Calculated properties

compound  symmetry  system  functional  remark  defect formation energy [eV]
IrSrSi  P4/nmm, #129  Si(Ir)⁰, relative to the pure elements, supercell of 24 atoms  HSE06  doubtful: it includes the strain energy of another functional's geometry  3.01
AlIn6PSb6  P1, #1  v(In)⁰ (site 2 of 6), relative to the pure elements, supercell of 28 atoms  MACE-MPA-0 (machine-learned potential)  -  1.58
ReMo3S6Te2  Pmm2, #25  Te(S)⁰ (site 3 of 3), relative to the pure elements, supercell of 24 atoms  HSE06+D3(BJ)  doubtful: it includes the strain energy of another functional's geometry  0.84
Nb6TaHf  Amm2, #38  Ta(Nb)⁰ (site 2 of 4), relative to the pure elements, supercell of 32 atoms  r2SCAN+SOC  doubtful: it includes the strain energy of another functional's geometry  0.03
Al2AgLiSe4  I-4, #82  Ag(Al)⁰ (site 1 of 2), relative to the pure elements, supercell of 32 atoms  SevenNet-l3i5 (machine-learned potential)  -  2.81
Zr3Hf4C2N5  P1, #1  v(Hf)⁰ (site 1 of 4), relative to the pure elements, supercell of 42 atoms  mBEEF  doubtful: it includes the strain energy of another functional's geometry  1.93
Mn3Nb2Ta  P4/mmm, #123  v(Mn)⁰ (next to 4 Nb and 4 Ta), relative to the pure elements, supercell of 24 atoms  MS1  doubtful: it includes the strain energy of another functional's geometry  2.43
RuLa2SrO6  R-3, #148  v(La)⁰, relative to the pure elements, supercell of 30 atoms  N12  doubtful: it includes the strain energy of another functional's geometry  8.22
Mg6ZnAl  P3m1  neutral Mg-on-Zn antisite, 72-atom cell, from the pure elements  optB88-vdW  doubtful: it includes the strain energy of another functional's geometry  0.37
ZnNiIrSr  R3m, #160  Ni(i)⁰, relative to the pure elements, supercell of 32 atoms  PBEsol  -  1.21
RuRh2  P-3m1  neutral Ru vacancy, 27-atom cell, Ru-rich  HSE06  doubtful: it includes the strain energy of another functional's geometry  2.18
AlIn2Mg9  P4/mmm, #123  Mg(In)⁰, relative to the pure elements, supercell of 48 atoms  MACE-MPA-0 (machine-learned potential)  -  0.39
Ni3CoHf2Si4  P-4m2, #115  Ni(Hf)⁰, relative to the pure elements, supercell of 40 atoms  r2SCAN  -  3.49
AlFe2Mn  F-43m, #216  v(Fe)⁰ (next to 4 Fe and 4 Mn), relative to the pure elements, supercell of 32 atoms  PBEsol  doubtful  2.91
Ge8SSe3Te4  Pm, #6  Te(Se)⁰ (site 2 of 3), relative to the pure elements, supercell of 32 atoms  MACE-MPA-0 (machine-learned potential)  doubtful: it includes the strain energy of another functional's geometry  0.29
Pt9Ti2Zr  P4/mmm, #123  v(Pt)⁰ (site 4 of 4), relative to the pure elements, supercell of 24 atoms  PBEsol  -  2.11
Ru6NbTa2Ti3  I4/mmm, #139  Nb(Ti)⁰ (site 1 of 2), relative to the pure elements, supercell of 24 atoms  PBEsol  -  1.34
Cd6S5Se  C222, #21  v(Cd)⁰ (next to 4 S), relative to the pure elements, supercell of 24 atoms  PBEsol  doubtful  3.97
In5Sc3  Cmmm, #65  v(In)⁰ (site 2 of 3), supercell of 32 atoms, under indium-rich conditions  r2SCAN  -  1.61
Al2ScB6  P6/mmm, #191  Al(B)⁰, relative to the pure elements, supercell of 54 atoms  PBEsol  -  4.09
In7As2Sb5  P1, #1  Sb(i)⁰, relative to the pure elements, supercell of 42 atoms  r2SCAN  -  2.56
NbTaHfC3  P3m1, #156  v(Ta)⁰ (site 1 of 2), relative to the pure elements, supercell of 48 atoms  optPBE-vdW  doubtful: it includes the strain energy of another functional's geometry  5.14
W3Mo4  I4/mmm  neutral W vacancy (next to 4 Mo and 4 W), 35-atom cell, W-rich  r2SCAN+SOC  -  3.40
MoW2TaSe8  Cm, #8  v(W)⁰ (site 2 of 2), relative to the pure elements, supercell of 24 atoms  rVV10  -  2.82